First-principles data

Within DFT-r2SCAN, LaCu2Zn4 (I4/mmm) is found to have an interband ε2 (3 eV) of 12 and an interband ε2 (5 eV) of 7.0.